Formula & System & Theory & Remark & Result \\
\hline
clean tungsten (110) surface & H2 adsorbed on a full inhibitor layer of trimethoxy(phenyl)silane (bound by SiPh(OMe)3 → SiC9H13O3* + ½ H2; 1.3 per nm²), 1.48 nm² cell & transition-state theory on r2SCAN+rVV10 & this method missed its lab check on layers' densities and losses; some of the layer's molecules broke further as it was packed & Arrhenius activation energy of molecular desorption (250 °C) 0.01 eV; log10 of the prefactor of molecular desorption in s⁻¹ (250 °C) 13.0; log10 of the rate constant of molecular desorption in s⁻¹ (150 °C) 12.9; log10 of the rate constant of molecular desorption in s⁻¹ (250 °C) 12.9; log10 of the rate constant of molecular desorption in s⁻¹ (350 °C) 12.9; log10 of the rate constant of molecular desorption in s⁻¹ (450 °C) 12.9 \\
a-HfO2 (6.7 OH/nm²) & Hf(NO3)4 adsorbed on a full inhibitor layer of (dimethylamino)trimethylsilane (bound by SiMe3(NMe2) + H* → SiC3H9* + C2H7N; 2.5 per nm²), less one molecule per cell,, 1.19 nm² cell & transition-state theory on HSE06-D3(BJ)//r2SCAN+rVV10 & not checked against measurements; one patch of a glass that a learned potential made; with estimated vibrations & Arrhenius activation energy of molecular desorption (250 °C) 1.95 eV; log10 of the rate constant of molecular desorption in s⁻¹ (150 °C) -1.7; log10 of the rate constant of molecular desorption in s⁻¹ (250 °C) 2.7; log10 of the rate constant of molecular desorption in s⁻¹ (350 °C) 5.7 \\
a-SiO2 (4.1 OH/nm²) & reaction [C6H5O3P]H* + MoO2Cl2 → [C6H5O3P]MoO2Cl* + HCl at a full inhibitor layer of phenylphosphonic acid (bound by PhPO3H2 + OH* → PC6H6O3* + H2O; 3.4 per nm²), less one molecule per cell,, 1.45 nm² cell & r2SCAN+rVV10 & not checked against measurements; a chelated product may be lower; one patch of a glass that a learned potential made; the slab has a lower form & reaction energy (from the separated reactants to the adsorbed products) -0.55 eV; reaction energy (from the separated reactants to the separated products) -0.20 eV \\
bare TiN(100) slab & reaction Ru(tmm)(CO)3 → Ru(tmm)(CO)2* + CO* (Ru(tmm)(CO)3 = tricarbonyl(trimethylenemethane)ruthenium) at a full inhibitor layer of 1,2-ethanedithiol (bound by ethanedithiol → C2H5S2* + ½ H2; 3.4 per nm²), less one molecule per cell,, 1.78 nm² cell, gas at 10 Pa & transition-state theory on r2SCAN+rVV10 & not checked against measurements; from a constrained structure, not a true saddle; its electronic state is in doubt; other bonds change too; the product can fall back, so it assumes a further step that takes 1 s; the reference layer relaxed to a lower form; the top may be a constrained point on the way into the layer; with estimated vibrations & log10 of the net rate per site in s⁻¹, ignoring competing reactions (150 °C) -16.5; log10 of the net rate per site in s⁻¹, ignoring competing reactions (250 °C) -15.9; log10 of the net rate per site in s⁻¹, ignoring competing reactions (350 °C) -15.5 \\
amorphous Si3N4 film surface with NH2 and NH site densities of 4.3 and 4.3 nm⁻², respectively & reaction C11H19O2* + H2O → Hthd + OH* at a full inhibitor layer of 2,2,6,6-tetramethyl-3,5-heptanedione (enol) (bound by Hthd + NH2* → C11H19O2* + NH3; 1.7 per nm²), 1.16 nm² cell, gas at 10 Pa & transition-state theory on r2SCAN+rVV10 & this method missed its lab check on layers' densities and losses; crowded by its periodic images; its edge-sharing tetrahedra may be unusually reactive; one patch of a glass that a learned potential made; the slab has a lower form & log10 of the net rate per site in s⁻¹, ignoring competing reactions (150 °C) -6.5; log10 of the net rate per site in s⁻¹, ignoring competing reactions (250 °C) -5.4; log10 of the net rate per site in s⁻¹, ignoring competing reactions (350 °C) -4.7; log10 of the net rate per site in s⁻¹, ignoring competing reactions (450 °C) -4.1 \\
clean cobalt (0001) surface & reaction HfCp2Me2 → Hf(C5H5)2Me* + Me* (HfCp2Me2 = bis(cyclopentadienyl)dimethylhafnium), 0.84 nm² cell, gas at 10 Pa & transition-state theory on rev-vdW-DF2//r2SCAN+rVV10 & this method missed its lab check on sticking probabilities; an approximate top, which may be no true saddle; crowded by its periodic images; the product can fall back, so it assumes a further step that takes 1 s; with estimated vibrations & log10 of the net rate per site in s⁻¹, ignoring competing reactions (150 °C) 3.1; log10 of the net rate per site in s⁻¹, ignoring competing reactions (250 °C) -0.6; log10 of the net rate per site in s⁻¹, ignoring competing reactions (350 °C) -3.1; log10 of the net rate per site in s⁻¹, ignoring competing reactions (450 °C) -4.8 \\
clean ruthenium (0001) surface & bis(acetylacetonato)dicarbonylruthenium adsorbed on a full inhibitor layer of bis(dimethylamino)dimethylsilane (bound by SiMe2(NMe2)2 → SiC6H17N2* + ½ H2; 1.9 per nm²), less one molecule per cell,, 1.57 nm² cell & r2SCAN+rVV10 & not checked against measurements & molecular adsorption energy (negative if bound) -2.63 eV \\
amorphous WO3 with 4.1 OH per nm² (a model of tungsten's native oxide), carrying the product of Ru(PhEt)(Et-chd) → Ru(PhEt)* + Et-chd & reaction Ru(PhEt)* + H2 → RuH(PhEt)* + H* (with that H on an atom that held the fragment), 1.46 nm² cell, gas at 10 Pa & transition-state theory on optB88-vdW//r2SCAN+rVV10 & not checked against measurements; a lower path may exist; one patch of a glass that a learned potential made; the precursor's own reaction is doubtful & log10 of the reverse rate constant in s⁻¹ (250 °C) 10.4 \\
silicon (100)-(2×1) surface in which every dimer carries one NH2 group and one hydrogen atom (NH2 always on the same side of the row) & reaction N-H* + HfCl4 → N-HfCl3* + HCl at a full inhibitor layer of butanethiol (bound by BuSH + NH2* → C4H9S* + NH3; 3.4 per nm²), less one molecule per cell,, 1.18 nm² cell, gas at 10 Pa & transition-state theory on HSE06-D3(BJ)//r2SCAN+rVV10 & not checked against measurements; from a constrained structure, not a true saddle; with estimated vibrations & log10 of the net rate per site in s⁻¹, ignoring competing reactions (150 °C) -3.8; log10 of the net rate per site in s⁻¹, ignoring competing reactions (250 °C) -0.4; log10 of the net rate per site in s⁻¹, ignoring competing reactions (350 °C) 0.8 \\
pristine cubic TaN(100), distorted & reaction Ru(C6H6)(chd) → C12H13Ru* + H* (by C-H scission, on the surface's metal atoms; Ru(C6H6)(chd) = (benzene)(1,3-cyclohexadiene)ruthenium), 1.54 nm² cell & rev-vdW-DF2//r2SCAN+rVV10 & r2SCAN+rVV10 missed its lab check on barriers; a higher saddle may lie on the way; a lower path may exist; a structure isn't fully relaxed; crowded by its periodic images; its electronic state is in doubt; the adsorbed molecule has a nearly broken bond; the ideal slab's distortion is peculiar to this cell & activation barrier (from the adsorbed state) 1.61 eV \\
bare β-Mo2N(001) & (dimethylamino)trimethylsilane adsorbed, 1.44 nm² cell & transition-state theory on rev-vdW-DF2//r2SCAN+rVV10 & not checked against measurements; its electronic state is in doubt; r2SCAN+rVV10's magnetism here may be an artefact; the slab has a lower form & Arrhenius activation energy of molecular desorption (250 °C) 1.28 eV; log10 of the rate constant of molecular desorption in s⁻¹ (150 °C) 4.4; log10 of the rate constant of molecular desorption in s⁻¹ (250 °C) 7.4; log10 of the rate constant of molecular desorption in s⁻¹ (350 °C) 9.3; log10 of the rate constant of molecular desorption in s⁻¹ (450 °C) 10.7 \\
amorphous MoO3 with 4.1 OH per nm² (a model of molybdenum's native oxide), carrying the product of O-H* + MoO2(acac)2 → O-MoO2(acac)* + Hacac & reaction MoO2(acac)* + H2 → (MoO2(acac)·H2)* (with its H-H bond parted), 1.46 nm² cell, gas at 10 Pa & transition-state theory on optB88-vdW//r2SCAN+rVV10 & not checked against measurements; from a constrained structure, not a true saddle; one patch of a glass that a learned potential made; the precursor's own reaction is doubtful; with estimated vibrations & Arrhenius activation energy of the reaction from the adsorbed state (250 °C) 1.85 eV; log10 of the rate constant of the reaction from the adsorbed state in s⁻¹ (250 °C) -6.6; log10 of the reverse rate constant in s⁻¹ (250 °C) -1.6; log10 of the reaction probability per collision (250 °C) -18.6 \\
wz-CoO(0001) with 5.7 bridging OH nm⁻², as a model of the native oxide on cobalt & reaction O-[C6H11]* + Ru(EtCp)2 → O-Ru(EtCp)* + [C6H11]EtCp* (Ru(EtCp)2 = bis(ethylcyclopentadienyl)ruthenium) at a full inhibitor layer of 3-hexyne (bound by hexyne + H* → C6H11*; 2.8 per nm²), less one molecule per cell,, 1.40 nm² cell & rev-vdW-DF2//r2SCAN+rVV10 & not checked against measurements; this method nearly closes the oxide's gap & reaction energy (from the separated reactants to the adsorbed products) 1.15 eV \\
bare W-terminated WC(0001) & reaction Ru(dmbd)(CO)3 → Ru(dmbd)(CO)2* + CO* (Ru(dmbd)(CO)3 = tricarbonyl(2,3-dimethylbutadiene)ruthenium), 0.88 nm² cell, gas at 10 Pa & transition-state theory on rev-vdW-DF2//r2SCAN+rVV10 & this method missed its lab check on sticking probabilities; a lower path may exist; other bonds change too; the product can fall back, so it assumes a further step that takes 1 s & log10 of the net rate per site in s⁻¹, ignoring competing reactions (150 °C) -1.7; log10 of the net rate per site in s⁻¹, ignoring competing reactions (250 °C) -1.2; log10 of the net rate per site in s⁻¹, ignoring competing reactions (350 °C) -0.9; log10 of the net rate per site in s⁻¹, ignoring competing reactions (450 °C) -0.6 \\
bare Cu(111) & reaction Ru(C6H6)(chd) → C12H13Ru* + H* (by C-H scission; Ru(C6H6)(chd) = (benzene)(1,3-cyclohexadiene)ruthenium), 0.88 nm² cell & RPBE//r2SCAN+rVV10 & r2SCAN+rVV10 missed its lab check on barriers & activation barrier (from the adsorbed state) 1.31 eV; transition-state energy (relative to the separated reactants) 1.86 eV \\
clean molybdenum (110) surface & diethylzinc adsorbed on a full inhibitor layer of butanethiol (bound by BuSH → C4H9S* + ½ H2; 5.9 per nm²), 1.54 nm² cell & optB88-vdW//r2SCAN+rVV10 & not checked against measurements & molecular adsorption energy (negative if bound) -0.53 eV \\
Si0.5Ge0.5(100), with OH on each dimer's Si and H on its Ge, on alternate sides of the row & reaction Ge-H* + Ru(tmm)(CO)3 → Ge-Ru(CO)3(tmm·H)* (Ru(tmm)(CO)3 = tricarbonyl(trimethylenemethane)ruthenium) at a full inhibitor layer of (dimethylamino)trimethylsilane (bound by SiMe3(NMe2) + H* → SiC3H9* + C2H7N; 3.3 per nm²), 1.22 nm² cell, gas at 10 Pa & transition-state theory on r2SCAN+rVV10 & not checked against measurements; a structure isn't fully relaxed; from a constrained structure, not a true saddle; one random arrangement of the alloy; the final products' energy is unknown; with estimated vibrations & log10 of the net rate per site in s⁻¹, ignoring competing reactions (150 °C) -51.0; log10 of the net rate per site in s⁻¹, ignoring competing reactions (250 °C) -41.4; log10 of the net rate per site in s⁻¹, ignoring competing reactions (350 °C) -34.9 \\
amorphous Ta2O5 with 4.7 OH per nm² & reaction [C4H10O3P]* + Ru(tmm)(CO)3 → [C4H10O3P]Ru(tmm)(CO)2* + CO (Ru(tmm)(CO)3 = tricarbonyl(trimethylenemethane)ruthenium) at a full inhibitor layer of butylphosphonic acid (bound by BuPO3H2 + OH* → PC4H10O3* + H2O; 4.7 per nm²), 1.27 nm² cell, gas at 10 Pa & transition-state theory on ωB97M-V//r2SCAN+rVV10 & not checked against measurements; a higher saddle may lie on the way; from a constrained structure, not a true saddle; one patch of a glass that a learned potential made; the slab has a lower form; with estimated vibrations & Arrhenius activation energy of the reaction from the adsorbed state (250 °C) 2.47 eV; log10 of the rate constant of the reaction from the adsorbed state in s⁻¹ (250 °C) -11.1; log10 of the reverse rate constant in s⁻¹ (250 °C) 9.9; log10 of the reaction probability per collision (250 °C) -23.7 \\
amorphous Si2N2O with surface coverages of 1.7 nm⁻² for NH2, 3.4 nm⁻² for OH and 3.4 nm⁻² for NH & reaction Ru(dmbd)(CO)3 → Ru(dmbd)(CO)2* + CO (Ru(dmbd)(CO)3 = tricarbonyl(2,3-dimethylbutadiene)ruthenium), 1.18 nm² cell, gas at 10 Pa & transition-state theory on rev-vdW-DF2//r2SCAN+rVV10 & this method missed its lab check on sticking probabilities; its edge-sharing tetrahedra may be unusually reactive; one patch of a glass that a learned potential made; the slab has a lower form & log10 of the net rate per site in s⁻¹, ignoring competing reactions (150 °C) -13.8; log10 of the net rate per site in s⁻¹, ignoring competing reactions (250 °C) -11.5; log10 of the net rate per site in s⁻¹, ignoring competing reactions (350 °C) -9.9; log10 of the net rate per site in s⁻¹, ignoring competing reactions (450 °C) -8.7 \\
a-InGaZnO4 (6.9 OH/nm²) & methoxo(methyl)bis(methylcyclopentadienyl)hafnium adsorbed, 1.16 nm² cell & HSE06-D3(BJ)//r2SCAN+rVV10 & not checked against measurements; one patch of a glass that a learned potential made; the slab has a lower form & molecular adsorption energy (negative if bound) -1.66 eV \\
ZnO(0001) (wurtzite, hydroxylated, bridging OH 5.6/nm²) & tetrakis(dimethylamido)hafnium adsorbed on a full inhibitor layer of (dimethylamino)trimethylsilane (bound by SiMe3(NMe2) + H* → SiC3H9* + C2H7N; 2.8 per nm²), less one molecule per cell,, 1.44 nm² cell & optB88-vdW//r2SCAN+rVV10 & not checked against measurements; includes a rearrangement of the surface; the polar slab has an unscreened field & molecular adsorption energy (negative if bound) -1.77 eV \\